DFT results

GGA-PBE run on CuGaSi [P4/nmm], -4.5% biaxial strain in the (001) plane finished: lattice strain perpendicular to the (001) planes = 7.375 %